Computed values

Within PBEsol ΔSCF on r2SCAN+rVV10 geometries, a C atom (bonded to 2 H and 2 C) of intact adsorbed EtCOOH on pristine NiAl (110) facet (coverage 1.08 per nm²) (remark: not checked against measurements; the hole is probably overscreened in this small cell; a charge-transfer final state, so the main line may lie higher) is found to have a core-level C 1s binding-energy shift (relative to C bonded to 2 H and 2 C in gaseous EtCOOH, after adding the adsorbate-free surface's work function) of -0.31 eV.
A C atom (in a molecule with no bond to the surface; bonded to 3 H and C; one of 2 alike) of intact adsorbed acetylacetone (enol) on α-cristobalite SiO2(101) with 4.9 single silanols per nm² (coverage 0.61 per nm²) was studied in PBEsol ΔSCF on r2SCAN+rVV10 geometries (remark: not checked against measurements), where its core-level C 1s binding-energy shift (relative to C bonded to 3 H and C in gaseous Hacac, 1.50 Å from its heavy neighbour) equals -0.08 eV.
Within r2SCAN ΔSCF on r2SCAN+rVV10 geometries, a C atom (bonded to H, 2 C and Mg; one of 5 alike) of intact adsorbed MgCp2 on hydroxylated m-HfO2(-111) with terminal and bridging OH coverages of 2.3 and 2.3 nm⁻² (coverage 0.76 per nm²) (remark: not checked against measurements; partly dissociated, with a bond stretched by over 18%) is found to have a core-level C 1s binding-energy shift (relative to C bonded to H, 2 C and Mg in gaseous MgCp2) of -1.47 eV, an initial-state part of the C 1s shift (relative to C bonded to H, 2 C and Mg in gaseous MgCp2) of -0.20 eV and a final-state (screening) part of the C 1s shift (relative to C bonded to H, 2 C and Mg in gaseous MgCp2) of -1.27 eV.
A C atom (in C6H23HfN6Ti; bonded to 3 H and N; one of 6 alike) of the adsorbed product of the step Hf-N-H* + Ti(NMe2)4 → Hf-N-Ti(NMe2)3* + HNMe2 (earlier: HfCl4 binds at N-H and loses Cl as HCl, then NH3 replaces the grafted group's Cl with NH2, releasing HCl (three times)) on Si3N4(0001) (β phase, NH2: 6.0 nm⁻², NH: 6.0 nm⁻²) (coverage 0.67 per nm²) was studied in PBEsol ΔSCF on r2SCAN+rVV10 geometries (remark: not checked against measurements; the product may have lower forms), where its core-level C 1s binding-energy shift (relative to C bonded to 3 H and N in gaseous Ti(NMe2)4) equals -1.87 eV.
A C atom (in CO; bonded to O, and to 3 Cu of the surface) of reacted tricarbonyl(1,3-cyclohexadiene)ruthenium (split into C8H8O2Ru (on Cu) and CO (on Cu)) on adsorbate-free Cu(111) (coverage 1.14 per nm²) was studied in PBEsol ΔSCF on r2SCAN+rVV10 geometries (remark: not checked against measurements; other products may be lower), where its core-level C 1s binding-energy shift (relative to C bonded to O and Ru in gaseous Ru(chd)(CO)3, after adding the adsorbate-free surface's work function) equals -2.33 eV.
Within r2SCAN ΔSCF on r2SCAN+rVV10 geometries, a C atom (in C9H9O3Ru; bonded to 3 C and Ru; one of 2 alike) of the adsorbed product of the step Ru(dmbd)(CO)3 → C9H9O3Ru* + H* (Ru(dmbd)(CO)3 dissociates at a C-H bond of one of the diene's methyls; dmbd = 2,3-dimethylbutadiene) on adsorbate-free Pt(111) (coverage 0.94 per nm²) (remark: not checked against measurements; the program warned about the relaxation's electronic state; the product may have lower forms) is found to have a core-level C 1s binding-energy shift (relative to C bonded to 3 C and Ru in gaseous Ru(dmbd)(CO)3, after adding the adsorbate-free surface's work function) of -0.91 eV, an initial-state part of the C 1s shift (relative to C bonded to 3 C and Ru in gaseous Ru(dmbd)(CO)3, after adding the adsorbate-free surface's work function) of 1.55 eV and a final-state (screening) part of the C 1s shift (relative to C bonded to 3 C and Ru in gaseous Ru(dmbd)(CO)3, after adding the adsorbate-free surface's work function) of -2.46 eV.
Within PBEsol ΔSCF on r2SCAN+rVV10 geometries, a C atom (bonded to 2 F and C, and to Ru of the surface; C-F 1.35 to 1.48 Å, C-C 1.50 Å, C-surface Ru 2.10 Å) of intact adsorbed hexafluorobutadiene on adsorbate-free Ru(0001) (coverage 0.99 per nm²) (remark: not checked against measurements) is found to have a core-level C 1s binding-energy shift (relative to C bonded to 2 F and C in gaseous C4F6, after adding the adsorbate-free surface's work function) of -3.54 eV.
N_i–C_i in Si-I (charge -1, atom: C with 3 Si at 1.77 to 1.80 Å, part of the defect) was studied in HSE06 ΔSCF on r2SCAN geometries (remark: such values missed their lab check; one k-point can split like atoms by about 0.3 eV), where its core-level C 1s binding-energy shift (relative to C on Si's site at charge 0) equals -3.46 eV.